Computed values

wurtzite gallium nitride, pair made of Mn substituting for Ga and Mg substituting for Ga, charge +1, spin 1, about Cs symmetry, nucleus: Ga with 4 N at 1.92 to 2.03 Å, 3.2 Å from the atom with the most spin, mean of 2 alike; DFT-HSE06 (remark: the isotropic part lacks core polarization); ⁶⁹Ga isotropic hyperfine coupling: 26.3 MHz; dipolar hyperfine coupling T(⁶⁹Ga) (A∥ = A_iso + 2T): 1.83 MHz